{"compound": "OH-terminated α-cristobalite SiO₂(101) with 4.9 single Si-OH groups per nm²", "system": "band of the C-C stretch of CH bonded to two C and Mg (the lower in wavenumber of 2 such; one mode per cell) at the reacting site after the step O-SiMe3* + MgCp2 → O-Mg(C5H5)* + Si(C5H5)Me3 (earlier: SiMe3(NMe2) binds at O-H and loses NMe2 as HNMe2), cell area 1.6 nm²", "method": "rev-vdW-DF2", "remark": "such values missed their lab check in r2SCAN+rVV10; the product may have lower forms", "harmonic normal-mode frequency [cm^-1]": 1113}